Computed values

Compound & Case & Theory & Remark & Gallium-69 contact hyperfine constant [MHz] & Anisotropic part (A∥ − a$_{iso}$)/2 of the ⁶⁹Ga hyperfine interaction [MHz] \\
\hline
beta-Ga$_{2}$O$_{3}$ & substitutional Fe impurity at the Ga site paired with a substitutional Mg impurity at the Ga site, charge +1, spin 3/2, on the Ga site with 6 O at a mean 2.00 Å and the Ga site with 6 O at a mean 2.00 Å, about C1 symmetry, nucleus: Ga with 6 O at 1.92 to 2.12 Å, 3.09 Å from the atom with the most spin & HSE06 & the ground state is unsure; the isotropic part lacks core polarization & 8.23 & 1.03 \\